Computed values

Crystal; Symmetry; Method; Result
Ga2Ir2Co2MnHf; P-4m2; r²SCAN; "magnitude of the Mn spin magnetic moment with spin-orbit coupling 3.34 μB; magnitude of the Co spin magnetic moment with spin-orbit coupling 1.26 μB; total spin magnetization with SOC 5.17 μB per formula unit"
Ba4InReO8; Cmmm; r²SCAN; magnitude of the Re spin magnetic moment with spin-orbit coupling 0.86 μB
CuPuCl4; C2/c; r²SCAN+rVV10; "magnitude of the Pu spin magnetic moment with spin-orbit coupling 4.55 μB; total spin magnetization with SOC 4.86 μB per formula unit"
VNi2TeSe2; P21/m; r²SCAN+rVV10; magnitude of the V spin magnetic moment with spin-orbit coupling 1.05 μB